DFT results

crystal  space group  theory  remark  mean electron effective mass [m_e]
triclinic Gd₅ScTeO₁₂  P1  PBEsol  -  1.18
Zn2SnS2Se  P3m1  r2SCAN  -  0.21
YScInN3  P3m1  PBEsol  -  0.46
monoclinic Cs₂I₂S₅O  Cm  r2SCAN  -  0.39
hexagonal TeAsI  P6₃mc  rVV10  -  0.69
orthorhombic SnGe₂SiO₈  Cmmm  SG4  -  0.25
Hg3Be3Se4Te2  P3m1  HSE06  -  0.09
rhombohedral sodium rhodium sulfide NaRhS₂  R3̄m  HSE06  -  0.38
Sn3MgO4  Amm2  vdW-DF3-opt2  -  0.33
tetragonal Sr₅Se₄Te  I4/m  r2SCAN+D4  doubtful  0.39
hexagonal SrHOBr  P6₃mc  WC  -  0.34
monoclinic Cd₃HgSTe₃  Pm  TASK  -  0.12
trigonal SbGaSO₆  P312  r2SCAN  -  0.63
chalcopyrite NaPN₂  I4̄2d  LDA  -  0.84
monoclinic cesium rubidium silver phosphide Cs₃RbAg₂P₂  Pm  PBEsol+D3(BJ)  -  0.30
rhombohedral zinc mercury tin oxide ZnHgSn₂O₆  R3  mTASK  -  0.19